| crystal | case | functional | remark | solute segregation energy, referenced to a substitutional site in bulk Al (negative values favour segregation) [eV] |
|---|---|---|---|---|
| Mg-doped Al Σ5 (210)[001] symmetric tilt grain boundary (fcc) | Al substitutional site, 2.0 Å off the boundary plane, 1 solute/0.89 nm² | r2SCAN | this method missed its lab check | -0.14 |